PBE0@PBE run on Ba3Sn2 [P43212], +1% uniaxial strain along [001], other dimensions held (remark: doubtful: the k-points may have missed a band edge, or a crossing of bands) finished: theoretical band-gap energy = 1.45 eV
GGA-PBEsol run on Nb2O5 [I4/mmm] finished: theoretical band-gap energy = 1.00 eV [lab value: Nb2O5 (amorphous): band gap 3.4 eV]